Calculated properties

Q: What does rVV10 give for C17H15NS4 in P1 (remark: doubtful: the cell isn't fully relaxed)?
A: The volume is 11.1 Å³ per atom.

Q: What does SCAN+rVV10 give for HfMnRhFe in P-42m?
A: The density of states within about 0.4 eV of the Fermi level is 0.658 states/eV per atom, the spin polarisation near the Fermi level is 40.89 % and the largest spin moment on one atom is 3.705 μB.

Task: estimate the DFT-PBEsol result for Ga4NPAs2 in P3m1.
Answer: density of states within about 0.2 eV of the Fermi level 0.078 states/eV per atom

Task: estimate the DFT-HSE06 result for Au9CuAg2 in Cmmm (pressurized to 4 GPa).
Answer: volume 16.7 Å³ per atom

Task: estimate the r2SCAN-L result for Ir5Si3 in Cmmm (remark: doubtful: it includes the strain energy of another functional's geometry).
Answer: formation energy -0.31 eV per atom

Task: estimate the DFT-HSE06 result for Mg2Ge3 in C2/m.
Answer: formation energy 0.08 eV per atom

Q: What does DFT (LDA) give for NbMoW2Ru4Co8 in I4mm (at 2.5 GPa)?
A: The density of states within about 0.4 eV of the Fermi level is 0.905 states/eV per atom.

Q: What does r2SCAN+rVV10 give for C12H12N2S2 in P-1 (pressurized to 3 GPa)?
A: The volume is 8.7 Å³ per atom.

Q: What does mTASK give for Ag3CuS2 in I4_1/a (-1.6% (001) biaxial strain) (remark: doubtful: the result may have an error that comes from the set-up or the analysis)?
A: The electron effective mass is 0.54 electron masses.

Task: estimate the TPSS result for LaPdPb in P-6m2.
Answer: volume 25.6 Å³ per atom

Task: estimate the DFT-r2SCAN result for LaPtPb2Si in I4mm (+1.2% uniaxial strain along [110]).
Answer: lattice constant a 4.809 Å, lattice constant c 10.75 Å, density 10.38 g/cm³, mean distance to the nearest neighbour 2.723 Å, shortest distance from Pb to its first shell of neighbours 2.792 Å and longest distance from Pb to its first shell of neighbours 2.934 Å

Q: What does HSE06+D3(BJ) give for C4Te6 in P2_1/c (remark: doubtful: it relaxed to a cell whose proportions differ from the given one's by over 8%)?
A: The theoretical smallest direct gap is 0.760 eV.

Q: What does DFT-r2SCAN give for Cd3NbAu4 in P4/mmm (lattice fixed to that of Mg3NbAu4)?
A: The density of states within about 0.2 eV of the Fermi level is 0.376 states/eV per atom.

Q: What does DFT-r2SCAN give for Ge5Si4C3 in Pm (under +3.6% shear between [001] and [010])?
A: The density of states within about 0.4 eV of the Fermi level is 0.071 states/eV per atom, the energy relative to the unstrained cell is 4.970 meV/atom and the shear stress is 2.704 GPa.

Task: estimate the DFT-PBEsol result for ZrNiGe in Pnma (uniaxial [100] strain of +2%).
Answer: theoretical band gap 0.00 eV

Q: What does DFT-HSE06 give for CaH2 in Fm-3m (+1% (001) biaxial strain)?
A: The theoretical smallest direct gap is 4.164 eV, the energy relative to the unstrained cell is 0.874 meV/atom and the mean in-plane stress, positive in tension is 1.080 GPa.

Task: estimate the SevenNet-l3i5 (machine-learned potential) result for SrMg2PbTe4 in P2/m.
Answer: shear modulus (Hill average) 16.86 GPa, Young's modulus (Hill average) 44.07 GPa, Poisson's ratio (Hill average) 0.307, longitudinal speed of sound in a polycrystal 3.287 km/s, transverse speed of sound in a polycrystal 1.735 km/s and elastic Debye temperature 182.6 K

Task: estimate the DFT-PBEsol result for GdHO2 in P2_1/m.
Answer: density 6.973 g/cm³, mean distance to the nearest neighbour 1.631 Å, lattice constant a 4.310 Å, lattice constant b 3.678 Å, lattice constant c 6.033 Å and β of the conventional cell 108.6 °

Q: What does SevenNet-l3i5 (machine-learned potential) give for RbLiGeF6 in P312 (+3% (11-20) biaxial strain)?
A: The energy relative to the unstrained cell is 4.174 meV/atom and the mean in-plane stress, positive in tension is 1.339 GPa.

Q: What does vdW-DF2 give for Pb4CdS3Se2 in I4/mmm (uniaxial [001] strain of -1.2%)?
A: The theoretical smallest direct gap is 0.742 eV.

Q: What does DFT-PBEsol give for BaCa2Sn in Cmcm?
A: The theoretical band gap is 0.00 eV.

Task: estimate the DFT-r2SCAN result for Sc2AsSb in R-3m.
Answer: theoretical band gap 0.00 eV

Q: What does DFT (LDA) give for TiCoPtZn in I-4m2?
A: The magnetic moment is 0.00 μB per atom.

Task: estimate the PET-OMat-S (machine-learned potential) result for VPt4Si5 in P3m1 ((0001)-plane biaxial strain: +2.4%, cell clamped out of plane).
Answer: energy relative to the unstrained cell 17.78 meV/atom and mean in-plane stress, positive in tension 6.508 GPa

Experiment gives Bi2Se3 (trigonal, R-3m) an electron mass of 0.15 m_e (density-of-states).
Task: estimate the r2SCAN+rVV10 result for Bi2Se3 in P31c.
Answer: electron effective mass 0.25 electron masses

Task: estimate the DFT-r2SCAN result for SnSi5 in P-3m1.
Answer: volume 22.0 Å³ per atom

Q: What does GFN1-xTB (tight binding) give for CuAgZnBr4 in P1 (P1 order with 67% unlike pairs)?
A: The bulk modulus is 19 GPa.

Q: What does DFT-r2SCAN give for TiNbZn4 in F-43m ((001)-plane biaxial strain: -4.5%, cell clamped out of plane)?
A: The density of states within about 0.2 eV of the Fermi level is 0.921 states/eV per atom, the energy relative to the unstrained cell is 71.84 meV/atom and the mean in-plane stress, positive in tension is -18.88 GPa.

Task: estimate the DFT-PBEsol result for ordered Zr0.5Ti0.5N in P3m1.
Answer: formation energy -1.91 eV per atom

Q: What does PET-MAD-S 1.6 (machine-learned potential) give for ordered Sc2Cd0.5Zn0.5Cu in R-3m?
A: The formation energy is -0.32 eV per atom.

Task: estimate the DFT-HSE06 result for CaO2 in Pna2_1.
Answer: theoretical band gap 5.88 eV

Task: estimate the DFT-PBEsol result for LiAgNaTaTe4 in P222 (on the lattice of LiAgCuTaTe4).
Answer: hole mass (harmonic mean over directions) 0.655 m_e